| compound | symmetry | case | method | work function Φ [eV] |
|---|---|---|---|---|
| AgSn<sub>4</sub>Sb<sub>5</sub>(110) surface | I4/mmm, no. 139 | film thickness 12.0 Å | HSE12s | 4.62 |
| LaCoSi3 | I4mm | (100) surface, 8.3 Å film | WC | 3.70 |